CH3F adsorbed on Mo(111) by rev-vdW-DF2 → shortest bond from adsorbate F to surface Mo 2.38 Å, longest C-H bond length within the adsorbate 1.10 Å, C-F bond length within the adsorbate 1.43 Å